Calculated properties

At the r2SCAN meta-GGA level, the 13 non-hydroxyl O atoms (those within 4 Å of the defect) at interstitial H (charge +1; as a hydroxyl; nearest metals Ga at 2.4 Å, Ga at 2.5 Å, In at 3.0 Å, Ga at 3.2 Å and Ga at 3.3 Å) in a-InGaO (In:Ga = 1:2) (remark: not checked against measurements; a learned potential made the glass; includes a lasting rearrangement of the glass; without the cell's charged background, about 0.2 eV higher per unit of positive charge) shows an average initial-state O 1s BE shift vs. the same atoms in the defect-free cell of 0.05 eV. According to r2SCAN meta-GGA, the 15 O atoms (those within 4 Å of the defect) at an O vacancy holding one H (charge -1; as H on metal; the missing O was bonded to 3 In and 1 Ga; nearest metals In at 1.9 Å, In at 2.0 Å, Ga at 2.1 Å, In at 2.7 Å and Ga at 3.7 Å) in a-InGaO (In:Ga = 3:1) (remark: not checked against measurements; a learned potential made the glass; it may ionize in a larger cell; metals trap two of the electrons, and in HSE06 such forms are almost never as stable as charge +1; without the cell's charged background, about 0.2 eV higher per unit of positive charge) has an average initial-state O 1s BE shift vs. the same atoms in the defect-free cell of 0.06 eV. According to r2SCAN meta-GGA, the 13 non-hydroxyl O atoms (those within 4 Å of the defect) at interstitial H (charge +1; as a hydroxyl; nearest metals Zn at 2.4 Å, Zn at 2.5 Å, Zn at 2.5 Å, Zn at 2.6 Å and Zn at 2.6 Å) in a-InZnO (In:Zn = 1:5) (remark: not checked against measurements; a learned potential made the glass; includes a lasting rearrangement of the glass; without the cell's charged background, about 0.2 eV higher per unit of positive charge) has an average initial-state O 1s BE shift vs. the same atoms in the defect-free cell of -0.03 eV. At the r2SCAN meta-GGA level, the 12 O atoms (those within 4 Å of the defect) at an O vacancy (charge 0; the missing O was bonded to 1 In, 2 Ga and 1 Zn; nearest metals Ga at 1.5 Å, Zn at 1.7 Å, Ga at 2.3 Å, In at 2.3 Å and Ga at 3.5 Å) in amorphous oxide with a metal composition of In:Ga:Zn = 1:4:1 (remark: not checked against measurements; a learned potential made the glass) shows an average initial-state O 1s BE shift vs. the same atoms in the defect-free cell of 0.05 eV. At the r2SCAN meta-GGA level, the 11 non-hydroxyl O atoms (those within 4 Å of the defect) at interstitial H (charge -1; as a hydroxyl; nearest metals Ga at 2.4 Å, Ga at 2.5 Å, Zn at 2.5 Å, In at 2.7 Å and In at 2.7 Å) in amorphous oxide with a metal composition of In:Ga:Zn = 3:2:1 (remark: not checked against measurements; a learned potential made the glass; it may ionize in a larger cell; metals trap two of the electrons, and in HSE06 such forms are almost never as stable as charge +1; without the cell's charged background, about 0.2 eV higher per unit of positive charge) shows an average initial-state O 1s BE shift vs. the same atoms in the defect-free cell of -0.10 eV. At the r2SCAN meta-GGA level, the 108 O atoms in amorphous In-Ga oxide (In:Ga = 1:1) (defect-free, quenched sample 8) (remark: not checked against measurements; a learned potential made the glass) shows an O 1s XPS binding energy shift from the all-O average (initial-state approximation, mean of the 28 sites bonded to 1 In and 2 Ga) of 0.00 eV and an O 1s XPS binding energy shift from the all-O average (initial-state approximation, mean of the 3 sites bonded to 1 In and 3 Ga) of 0.36 eV. At the r2SCAN meta-GGA level, the 11 O atoms (those within 4 Å of the defect) at an O vacancy (charge 0; the missing O was bonded to 2 Ga and 1 Zn; nearest metals Zn at 1.5 Å, Ga at 1.6 Å, Ga at 1.8 Å, Ga at 3.1 Å and Ga at 3.3 Å) in a-GaZnO (Ga:Zn = 2:1) (remark: not checked against measurements; a learned potential made the glass) shows an average initial-state O 1s BE shift vs. the same atoms in the defect-free cell of -0.14 eV. At the r2SCAN meta-GGA level, the 9 non-hydroxyl O atoms (those within 4 Å of the defect) at interstitial H (charge -1; as a hydroxyl; nearest metals Zn at 2.3 Å, Zn at 2.4 Å, Zn at 2.7 Å, In at 2.7 Å and In at 3.0 Å) in a-InZnO (In:Zn = 2:1) (remark: not checked against measurements; a learned potential made the glass; it may ionize in a larger cell; metals trap two of the electrons, and in HSE06 such forms are almost never as stable as charge +1; without the cell's charged background, about 0.2 eV higher per unit of positive charge) shows an average initial-state O 1s BE shift vs. the same atoms in the defect-free cell of 0.15 eV. According to r2SCAN meta-GGA, the 13 O atoms (those within 4 Å of the defect) at an O vacancy (charge 0; the missing O was bonded to 1 In and 2 Ga; nearest metals Ga at 1.3 Å, Ga at 1.8 Å, In at 2.4 Å, Ga at 3.3 Å and Ga at 3.6 Å) in a-InGaO (In:Ga = 1:5) (remark: not checked against measurements; a learned potential made the glass) has an average initial-state O 1s BE shift vs. the same atoms in the defect-free cell of -0.05 eV.